r²SCAN predicts that Al1 K3 O3 (C2/m, No. 12) has a mean atomic volume of 17 Å³ per atom.